According to PBEsol on HSE06 geometries, interstitial vanadium (V, which isn't a vacancy) in diamond cubic Si (Fd-3m) (charge +2, spin 3/2, about Td symmetry, nucleus: Si with 4 Si at 2.35 to 2.36 Å, 6.09 Å from the atom with the most spin, mean of 24 alike) (remark: the isotropic part lacks core polarization) has an isotropic part of the ²⁹Si hyperfine tensor of -0.97 MHz and a b(²⁹Si) (A∥ = a + 2b) of -0.26 MHz.